Calculated properties

| Formula | Symmetry | Functional | Extinction coefficient κ of the film at a wavelength of 248 nm | Re(ñ) of the film at 248 nm |
|---|---|---|---|---|
| tetragonal Ta$_3$Pd$_2$Se | P4/nmm | r2SCAN, with independent particles | 2.50 | 2.39 |
| Ge5AsTe4 | I4/mmm | r2SCAN+rVV10, with independent particles | 2.03 | 0.50 |
| tetragonal Co$_{17}$Al$_{15}$ | P4/mmm | r2SCAN, with independent particles | 1.62 | 2.80 |
| rhombohedral Pt$_2$S$_3$ | R$\bar{3}$m | r2SCAN+rVV10, with independent particles | 1.49 | 1.62 |
| orthorhombic AgInTeSe | Pna2$_1$ | r2SCAN+rVV10 with the gap of HSE06, with independent particles | 1.60 | 2.66 |
| Ag2InBSe4 | I-4 | r2SCAN with the gap of HSE06, with independent particles | 1.27 | 2.81 |
| trigonal LaAgHf$_2$N$_4$ | P$\bar{3}$m1 | r2SCAN with the gap of HSE06, with independent particles | 1.49 | 2.72 |
| trigonal Sr$_6$Ca$_2$MgTe$_9$ | P$\bar{3}$m1 | r2SCAN with the gap of HSE06, with independent particles | 1.55 | 2.73 |
| tetragonal Ca$_3$LaBiTe$_3$ | P4/mmm | r2SCAN with the gap of HSE06, with independent particles | 1.78 | 2.51 |
| tetragonal La$_3$RuON$_4$ | I4/mcm | r2SCAN+rVV10, with independent particles | 1.43 | 2.54 |
| BaBi3O4SeI | P4/nmm | r2SCAN with the gap of HSE06, with independent particles | 1.77 | 2.87 |
| Pt2HfS4 | I41/a | r2SCAN+rVV10 with the gap of HSE06, with independent particles | 1.74 | 3.26 |